Computed values

Q: What does hybrid DFT (HSE06) give for Cd on La's site in amorphous La2O3 (remark: this method failed its lab check; a learned potential made the glass)?
A: The std. dev. of the 0/-1 charge transition level (above VBM, over sites) is 0.28 eV.

Q: What does hybrid DFT (HSE06) give for interstitial Au (Au_{i}) in a-In–Ga–Zn–O (14.3 at.% In, 14.3 at.% Ga, 14.3 at.% Zn and 57.1 at.% O) (remark: this method failed its lab check; a learned potential made the glass; often metastable)?
A: The std. dev. of the +1/0 charge transition level (above VBM, over sites) is 0.36 eV, the std. dev. of the 0/-1 charge transition level (above VBM, over sites) is 0.16 eV and the std. dev. of the +1/-1 charge transition level (above VBM, over sites) is 0.25 eV.

Task: estimate the hybrid DFT (HSE06) result for a bismuth substitutional on aluminum in a-O60Al40 (remark: this method missed its lab check; a learned potential made the glass; often inside a band).
Answer: SD of vertical charge transition level from E_VBM across defect sites (q: +1 → +2) 0.62 eV and SD of vertical charge transition level from E_VBM across defect sites (q: 0 → -1) 0.14 eV

Task: estimate the r2SCAN+rVV10 result for a-B0.56Ca0.38Al0.06O1.31 (remark: a learned potential made the glass; this method failed its lab check; its conductivities tend to be low).
Answer: κAF at 300 K 0.751 W m-1 K-1 and α(300 K) 0.344 mm²/s

Q: What does r2SCAN+rVV10 give for a-Ta0.68Zr0.18Al0.14O2.27 (remark: a learned potential made the glass; this method failed its lab check; its conductivities tend to be low)?
A: The κAF at 300 K is 0.739 W m-1 K-1 and the α(300 K) is 0.324 mm²/s.

Q: What does r2SCAN+rVV10 give for amorphous Hf75Sc20Si5 oxynitride with 50% N (remark: a learned potential made the glass)?
A: The harmonic phonon specific heat at 100 K is 0.118 kJ/(kg K), the harmonic phonon specific heat at 150 K is 0.175 kJ/(kg K), the harmonic phonon specific heat at 200 K is 0.220 kJ/(kg K), the harmonic phonon specific heat at 250 K is 0.255 kJ/(kg K), the harmonic phonon specific heat at 300 K is 0.281 kJ/(kg K) and the harmonic phonon specific heat at 400 K is 0.314 kJ/(kg K).

Task: estimate the hybrid DFT (HSE06) result for amorphous Si87Sc13 oxide (remark: a learned potential made the glass).
Answer: theoretical gap with tail states 5.948 eV

Q: What does a learned potential give for a-Ge0.14Si0.11As0.16Se0.59?
A: The density (d) is 3.813 g/cm^3, the number density is 31.960 atoms/nm³ and the ⟨CN⟩ is 2.664.